{"formula": "Au3AgIn3Sn", "sg": "Pmm2, no. 25", "xc": "r²SCAN", "V/N [Å³/atom]": 21.3}
{"formula": "In10Sn4Bi", "sg": "I4/m", "case": "neutral Bi interstitial, 30-atom cell, from the pure elements", "xc": "PBEsol", "remark": "doubtful: the cell, or its vacuum, may be too small for this result", "formation energy [eV]": -0.53}
{"formula": "Nb3Al2", "sg": "P4/mbm, no. 127", "case": "(100) surface, 13.9 Å thick layer", "xc": "HSE12s", "calculated bandgap energy [eV]": 0.00}
{"formula": "BaNiO3", "sg": "P6_3mc, no. 186", "case": "hafnium replacing barium, substitution level 1/6", "xc": "optB86b-vdW", "net spin magnetic moment per cell [Bohr magnetons]": 1.999, "max. atomic spin moment ms [Bohr magnetons]": 0.464}
{"formula": "TlSbO4", "sg": "Cmmm", "case": "(100) surface, 6.9 Å film", "xc": "PBEsol", "average nearest-neighbor distance ⟨dNN⟩ [Å]": 2.010, "slab thickness between the outermost nuclei [Å]": 6.948, "shortest interatomic distance d_min [Å]": 1.902}
{"formula": "Ni3Si4", "sg": "C2/m", "xc": "GAM", "optical reflectance for 589 nm light [%]": 51.93, "n(589 nm)": 3.310, "extinction coefficient at 589 nm": 2.994, "n(193 nm)": 1.556, "extinction coefficient at 193 nm": 2.691}
{"formula": "MgC2", "sg": "P4_2/mnm, no. 136", "case": "iron replacing magnesium, substitution level 1/16", "xc": "PBEsol+DMFT", "largest long-lived d-shell local moment in the paramagnetic state [Bohr magnetons]": 2.053, "largest instantaneous d-electron local moment [Bohr magnetons]": 2.302}
{"formula": "La2Rh3AlSi4", "sg": "P-4m2", "case": "neutral Rh vacancy (5-fold site), 30-atom cell", "xc": "rev-vdW-DF2", "density of states within about 0.4 eV of the Fermi energy [states/eV per atom]": 0.513}
{"formula": "Ti2N", "sg": "P-31m, no. 162", "case": "(10-11) surface, 12.9 Å thick layer", "xc": "LDA", "vacuum work function [eV]": 2.94}
{"formula": "Co4PtNi4", "sg": "I4/mmm, no. 139", "case": "(110) surface, 21.2 Å thick layer", "xc": "PBEsol", "total magnetic moment per atom [μ_B/atom]": 1.09}
{"formula": "wurtzite MgSe", "sg": "P6_3mc, no. 186", "case": "rhenium replacing magnesium, substitution level 1/36", "xc": "r²SCAN", "remark": "doubtful: two programs disagree under PBEsol", "calculated largest energy gap near the Fermi level [eV]": 2.030, "calculated highest occupied to lowest unoccupied eigenvalue gap [eV]": 0.000, "observed": "undoped MgSe (zinc blende, F-43m): band gap 4.05 eV (300 K)"}
{"formula": "RbAg3Te2", "sg": "P-3m1, no. 164", "case": "neutral antisite tellurium on the silver sublattice, supercell size: 36 atoms", "xc": "BLYP", "remark": "doubtful", "net spin magnetic moment per cell [Bohr magnetons]": 0.466, "max. atomic spin moment ms [Bohr magnetons]": 0.139}
{"formula": "BaLa2Se3", "sg": "P-3m1, no. 164", "case": "neutral antisite barium on the lanthanum sublattice, 24-site supercell, all Δμ = 0 relative to the elemental phases", "xc": "HSE06", "remark": "doubtful: it includes the strain energy of another functional's geometry", "formation energy [eV]": 0.11}
{"formula": "Fe4Co4Pt", "sg": "Imm2, no. 44", "xc": "EAM (force field)", "remark": "doubtful: the cell and its end members may not have kept one structure", "enthalpy of mixing ΔH_mix from the I4/mmm end members Co8Pt and Fe8Pt [meV atom⁻¹]": 23.86}
{"formula": "Cr3Ge", "sg": "Pm-3n, no. 223", "xc": "TM", "density of states within about 0.4 eV of the Fermi energy [states/eV per atom]": 0.745}
{"formula": "Hf5Te4", "sg": "I4/m, no. 87", "case": "platinum replacing hafnium (12-fold site), 4% Pt substitution", "xc": "r²SCAN", "density of states within about 0.4 eV of the Fermi energy [states/eV per atom]": 0.536}
{"formula": "KAgC2", "sg": "P42/mmc", "xc": "PBEsol", "effective mass of electrons [mₑ]": 0.36}
{"formula": "GaAl6P2As5", "sg": "Imm2, no. 44", "xc": "r²SCAN", "a [Å]": 3.973, "unit-cell parameter b [Å]": 3.974, "length of lattice vector c [Å]": 39.30}
{"formula": "TiCo2Al2", "sg": "I4mm, no. 107", "xc": "PET-OMat-S (machine-learned potential)", "bulk modulus B0 [GPa]": 149}
{"formula": "Fe3Al2Si3", "sg": "P-1", "case": "Sn substituting for Al (15-fold site), 1 in 8", "xc": "LDA", "net spin magnetic moment per cell [Bohr magnetons]": 0.940, "max. atomic spin moment ms [Bohr magnetons]": 0.247}
{"formula": "γ-Nb4N3", "sg": "I4/mmm", "case": "Co substituting for Nb (4-fold site), 5% Co", "xc": "PBEsol+DMFT", "largest long-lived d-shell local moment in the paramagnetic state [Bohr magnetons]": 1.120, "largest instantaneous d-electron local moment [Bohr magnetons]": 1.648}
{"formula": "PdPtSn", "sg": "P-62m, no. 189", "xc": "r²SCAN", "a [Å]": 7.291, "length of lattice vector c [Å]": 3.397}
{"formula": "TlGaO2", "sg": "Ima2, no. 46", "xc": "MACE-MPA-0 (machine-learned potential)", "bulk modulus B0 [GPa]": 63}
{"formula": "BaTiPt", "sg": "P4/nmm, no. 129", "case": "silver replacing platinum, substitution level 1/8", "xc": "PET-OMat-S (machine-learned potential)", "remark": "doubtful: it relaxed to a cell whose proportions differ from the given one's by over 8%", "ΔE_sub [eV]": 2.42}